Compound & Symmetry & Method & Result \\
\hline
ClO$_{2}$F & P2$_{1}$2$_{1}$2$_{1}$, no. 19 & r²SCAN+D4 & volumetric mass density 2.32 g/cm³; E$_{hull}$ (compound itself excluded from the hull) -7 meV atom⁻¹ \\
Ag2CdSiSe4 & I-42m & r²SCAN+rVV10 & formation energy from the elements -0.41 eV atom⁻¹ \\
SnRhAg$_{2}$Se$_{4}$ & P2/m, no. 10 & DFT (r2SCAN) & magnetic moment 0.00 μ_B/atom \\
AuCsO$_{2}$ & C2/c, no. 15 & DFT (r2SCAN) & volumetric mass density 6.00 g/cm³; E$_{hull}$ (compound itself excluded from the hull) -99 meV atom⁻¹; cohesive energy of the solid 3.31 eV atom⁻¹ \\